Calculated properties

Task: estimate the SOGGA result for V substituting for W in W2RhCo (I4/mmm) (1 in 16).
Answer: density of states within about 0.4 eV of the Fermi level 0.648 states/eV per atom